| crystal | symmetry | system | method | remark | result |
|---|---|---|---|---|---|
| TaTi2O6 | P4_2/mnm | (001) surface plane, 8.9 Å film | DFT (PBEsol) | - | net moment 0.11 μB per atom |
| Rb2Ag2SeTe | P-6m2 | neutral point defect Ag_{Te}, 24-atom cell | DFT (PBEsol) | doubtful | net spin moment of the cell 0.327 μB; largest spin moment on one atom 0.026 μB |
| Y2Ga3ScN6 | C2 | - | M05 | - | theoretical band gap 3.39 eV |
| MgCd2Zn3O6 | P31m | - | r2SCAN+D3(BJ) | - | theoretical band gap 1.15 eV |
| In8As7Sb | I-42m | point defect Cd_{In} (next to 3 As and 1 Sb), 1 in 16 | DFT-LDA | - | theoretical gap between filled and empty levels 0.000 eV |
| perovskite InCrO3 | - | - | hybrid DFT (HSE06) | not the ground state | volume 10.4 Å³ per atom |
| Föppl-structure lithium peroxide | - | point defect Mg_{Li} (site 2 of 2), 1 in 16 | MACE-MPA-0+D3(BJ) (machine-learned potential) | - | substitution energy -0.94 eV |
| Pb2Sn4CdHgTe8 | Fmmm | - | DFT-LDA | - | theoretical band gap 0.00 eV |